## Au1 Zn1 (space group I41/amd)
HSE06 results
calculated energy gap: 0.00 eV
observed: Au1 Zn1 (CsCl type, Pm-3m): band gap = 0 eV (a metal, no gap)

## Rb2GeAs2 (space group Ibam)
GW (G₀W₀@r2SCAN) results
calculated energy gap: 1.89 eV

## Ga1 In1 O4 Zn1 (space group R3m)
evGW0@r2SCAN results
calculated energy gap: 3.35 eV
observed: Ga1 In1 O4 Zn1 (phase not stated): band gap = 3.4 eV

## Cd2 Mg1 Pb1 Se6 Zn2 (space group Cm)
evGW0@r2SCAN results
calculated energy gap: 2.46 eV

## Nb1 O6 Sc1 Sr2 (space group C2/m), +2.4% shear strain between [001] and [010]
SCAN0 results
calculated energy gap: 5.62 eV

## Ti4AuC2Sb (space group P-6m2)
HSE06 results
calculated energy gap: 0.00 eV

## InGa2Al2P3Sb2 (space group Cm)
r2SCAN+D3(BJ) results
calculated energy gap: 0.35 eV

## Be1 Se1 Te2 Zn2 (space group P3m1)
HSE06 results
calculated energy gap: 1.88 eV

## MnTa2O6 (space group C2/m)
PBEsol+SOC results
calculated energy gap: 1.45 eV

## Ca1 O4 Sc2 (space group Cmcm)
GW (G₀W₀@r2SCAN) results
calculated energy gap: 4.96 eV

## C1 Ge1 (space group R3m)
PBEsol+SOC results
calculated energy gap: 1.76 eV

## ordered TiSi0.75Ge0.25 (space group Cmmm)
vdW-DF3-opt1 results
calculated energy gap: 0.00 eV